Computed values

Formula	Space group	System	Method	Remark	Result
bare, unpassivated (001) surface of the monoclinic polymorph of HfO2	-	F atom (in F3Si; bonded to Si, and to Hf of the surface) of reacted SiF4 (split into F3Si (on Hf and O) and F (on Hf)), at a coverage of 0.95/nm²	PBEsol ΔSCF on r²SCAN+rVV10 geometries	not checked against measurements; the surface is metastable, as it has a lower form; other products may be lower	F 1s binding energy shift relative to F bonded to Si in gas-phase SiF4 -0.67 eV
HfZrO4	Pc	F on O's site next to Y on Zr's site, polar orthorhombic phase, Hf and Zr in alternate (001) planes, charge -2, on the O site with 2 Zr at 2.04 to 2.16 Å and 1 Hf at 2.13 Å, atom: F with 1 Hf at 2.10 Å, 1 Y at 2.19 Å, 1 Zr at 2.32 Å and 5 O at 2.46 to 2.69 Å, part of the defect	HSE06 ΔSCF on r²SCAN geometries	such values missed their lab check, which had only other elements	F 1s BE shift referenced to the fluorine-on-oxygen defect with charge +1 -0.89 eV
hydroxylated α-Al2O3(0001), with 15.3 bridging OH per nm²	-	F atom (bonded to Br; accepting 2 H bonds from O; one of 3 alike) of intact adsorbed BrF3, coverage 0.73 per nm²	PBEsol ΔSCF on r²SCAN+rVV10 geometries	not checked against measurements; less sure, as electrons probably drifted into a level that the hole pulls down	F 1s binding energy shift with respect to the mean F bonded to Br in the free BrF3 molecule (3 atoms) -3.42 eV
hydroxyl-covered β-Ga2O3(010) slab with 5.8 terminal and 5.8 bridging OH per nm² of surface	-	F atom (bonded to Mo; F-Mo 1.86 Å) of intact adsorbed MoF6, at a coverage of 0.73/nm²	r²SCAN ΔSCF on r²SCAN+rVV10 geometries	not checked against measurements; at best metastable, as a reacted form is lower; a bond of the surface opens; less sure, as electrons probably drifted into a level that the hole pulls down	F 1s binding energy shift relative to F bonded to Mo in gas-phase MoF6 -3.12 eV; final-state contribution to the F 1s core-level shift relative to F bonded to Mo in gas-phase MoF6 -1.54 eV